DFT results

InNbO4 (P2/c), (001) surface, 10.3 Å film by LAK -> calculated band gap E$_{g}$ 3.2 eV
scheelite-type AgReO$_{4}$, neutral Vac$_{Ag}$, 24-atom cell, from the pure elements by r2SCAN -> formation energy 1.9 eV
TaNbP2 (Pc) by r2SCAN -> average volume per atom 16 A^3/atom
HfZr$_{3}$O$_{8}$ (Amm2, No. 38), neutral Hf$_{Zr}$ (site 2 of 2), 24-atom cell, from the pure elements by MACE-MPA-0 (machine-learned potential) -> formation energy -0.6 eV
hexagonal-diamond Ge, Sn$_{Ge}$, 1 in 36 by PBEsol -> a-axis lattice constant 4.023 Å, cell length c 6.636 Å, average distance from the dopant site to its 4 nearest neighbors 2.594 Å, change in cell volume per atom 1.229 %
In6AlGaN8 (Pm) by PBE -> average bond length from Ga to its 4 closest atoms 2.017 Å, average bond length from Al to its 4 closest atoms 1.959 Å
eta-AuSn$_{4}$ (Ccce, No. 68), (001) slab, 13.3 Å film by LDA -> E$_{vac}$ − E$_{F}$ 4.5 eV
BiSi15 (P-1), close pair by SCAN (remark: doubtful: it includes the strain energy of another functional's geometry) -> pair association energy (negative favors association) 0.008 eV